Computed values

At the PET-OMAD-S (machine-learned potential) level, CsKAuBi (Ama2) shows an incompressibility of 14 GPa.
At the AM05 level, ZrCoSi2 (R-3m) (remark: doubtful: it includes the strain energy of another functional's geometry) shows a formation energy of -0.8 eV atom⁻¹.
According to PET-OMAD-S (machine-learned potential), Na3As-type sodium phosphide has a lowest zone-center optical phonon frequency (negative if imaginary) of 85.31 cm⁻¹.
According to r2SCAN meta-GGA, Al3BN2P2 (P-4m2) (under 4 GPa pressure) has a lowest zone-center optical phonon frequency (negative if imaginary) of 180.4 cm⁻¹, a mean κ_lat (T = 300 K) of 114.2 W m⁻¹ K⁻¹, a κL perpendicular to c at 300 K of 131.0 W m⁻¹ K⁻¹, a phonon thermal conductivity along the c-axis at 300 K of 80.52 W m⁻¹ K⁻¹ and a mean phonon thermal conductivity κph at 300 K, excluding phonon-isotope scattering of 115.4 W m⁻¹ K⁻¹.
According to r2SCAN meta-GGA, Pd2AuZn3 (P4/mmm) (+1% biaxial strain in the (001) plane) (remark: without LO-TO splitting) has a highest Γ-point phonon frequency of 193 cm⁻¹.
According to DFT (PBEsol), ordered Hf0.5Ti0.5Te2 (I-4m2) has a transverse elastic wave velocity in the polycrystal of 1.912 km s⁻¹ and a Debye temperature from elastic constants of 207.4 K.
At the HSE06+D3(BJ) level, AsFCl2 (Cm) (at 6 GPa) shows a calculated smallest direct gap of 4.452 eV.
According to TM, HfPtCuSi2 (I-4m2) has a mean atomic volume of 15 Å3/atom.